Crystal & Space group & System & Theory & Volume [Å³/atom] \\
\hline
CdZnO$_2$ & P-4m2, No. 115 & +1.5% uniaxial strain parallel to [100] & GGA-PBE & 14.5 \\